According to Stillinger-Weber (force field), Hg8S3Se3Te2 (P3m1) has a wavenumber of the lowest-lying optical phonon at the Brillouin zone centre (negative if imaginary) of 16.44 cm^-1. According to vdW-DF-C09, hexagonal BN (No. 187) has a wavenumber of the lowest-lying optical phonon at the Brillouin zone centre (negative if imaginary) of 62.75 cm^-1. According to DFT (LDA), cubic Hf2SrBaO6 (No. 225) has a wavenumber of the lowest-lying optical phonon at the Brillouin zone centre (negative if imaginary) of -148.0 cm^-1. According to DFT (PBE), tetragonal Zr2SrBaO6 (No. 123) has a wavenumber of the lowest-lying optical phonon at the Brillouin zone centre (negative if imaginary) of -34.73 cm^-1. According to PET-OMat-S (machine-learned potential), rhombohedral IrTiO3 (No. 146) has a wavenumber of the lowest-lying optical phonon at the Brillouin zone centre (negative if imaginary) of 112.8 cm^-1. According to SevenNet-l3i5 (machine-learned potential), orthorhombic Hf2LaKO6 (No. 38) has a wavenumber of the lowest-lying optical phonon at the Brillouin zone centre (negative if imaginary) of -27.45 cm^-1. According to DFT (PBEsol), tetragonal Zr2CN (No. 123) (uniaxial [001] strain of -1.5%) has a wavenumber of the lowest-lying optical phonon at the Brillouin zone centre (negative if imaginary) of 220.0 cm^-1. At the PET-MAD-S 1.6 (machine-learned potential) level, monoclinic Bi2Sn2Te5 (No. 8) shows a wavenumber of the lowest-lying optical phonon at the Brillouin zone centre (negative if imaginary) of 10.88 cm^-1. According to DFT (PBEsol), hcp Pd (P63/mmc) (+6.75% shear strain between [1-100] and [0001]) has a wavenumber of the lowest-lying optical phonon at the Brillouin zone centre (negative if imaginary) of 57.94 cm^-1. At the PET-MAD-S 1.6+D3(BJ) (machine-learned potential) level, trigonal Ga3InS4 (No. 156) shows a wavenumber of the lowest-lying optical phonon at the Brillouin zone centre (negative if imaginary) of 23.36 cm^-1. According to EAM (force field), CoAgCu2 (R3m) has a wavenumber of the lowest-lying optical phonon at the Brillouin zone centre (negative if imaginary) of 59.81 cm^-1. According to DFT (PBEsol), trigonal AlGa2P3 (No. 156) ((0001)-plane biaxial strain: +1.2%) has a wavenumber of the lowest-lying optical phonon at the Brillouin zone centre (negative if imaginary) of 51.16 cm^-1.